DFT results

GW (G0W0@HSE06) predicts that CsRbS (space group P42/mmc) has a calculated lowest direct bandgap of 3.676 eV.
HLE17 predicts that Zr2SnS3Se3 (space group P3m1) has a calculated lowest direct bandgap of 1.122 eV.
r2SCAN meta-GGA gives Ga4PAsSb2 (space group I-4) a calculated lowest direct bandgap of 0.913 eV.
optPBE-vdW gives HgGa2SeTe3 (space group P1) a calculated lowest direct bandgap of 0.591 eV.
r2SCAN meta-GGA predicts that Al4AsSb3 (space group I-42m) has a calculated lowest direct bandgap of 1.415 eV.
DFT (PBEsol) predicts that Zn2Ga3AlO8 (space group R-3m) (+3% biaxial strain in the (0001) plane, other dimensions held) has a calculated lowest direct bandgap of 2.401 eV.
HISS predicts that PbSi5C6 (space group Pmm2) has a calculated lowest direct bandgap of 1.969 eV, an orientationally averaged effective hole mass (harmonic average) of 0.632 mₑ, a GH of 181.4 GPa, a VRH-averaged elastic modulus E of 427.2 GPa, a Poisson's ratio (Hill) of 0.177 and a longitudinal sound velocity vl (polycrystalline) of 9.415 km/s.
r2SCAN meta-GGA predicts that InGaAlAs3 (space group P3m1) (uniaxial strain ∥ [0001]: +3%) has a calculated lowest direct bandgap of 0.438 eV.
TASK gives Mg2HgZn3S6 (space group P3m1) a calculated lowest direct bandgap of 2.325 eV.
HSE06 hybrid DFT gives RbKAu2SeS (space group Amm2) ((001) in-plane biaxial strain of -1%) a calculated lowest direct bandgap of 3.100 eV.
r2SCAN-L predicts that AlB5N6 (space group P3m1) (pressure: 2.5 GPa) has a calculated lowest direct bandgap of 5.036 eV.
GLLB-SC predicts that BeZnTe2 (space group R3m) has a calculated lowest direct bandgap of 2.978 eV.